formula; space group; system; theory; remark; result
beta-Ga2O3; C2/m; interstitial Mo; r2SCAN; -; "nearest-neighbour distance d_NN of Mo (neighbour: O), charge +6 1.75 Å; nearest-neighbour distance d_NN of Mo (neighbour: O), charge +5 1.93 Å; nearest-neighbour distance d_NN of Mo (neighbour: O), charge +4 1.98 Å; nearest-neighbour distance d_NN of Mo (neighbour: O), charge +3 2.00 Å; nearest-neighbour distance d_NN of Mo (neighbour: O), charge +2 2.01 Å"
zinc oxide; -; interstitial molybdenum atom; HSE06; this charge state isn't settled; nearest-neighbour distance d_NN of Mo (neighbour: O), charge +3 2.06 Å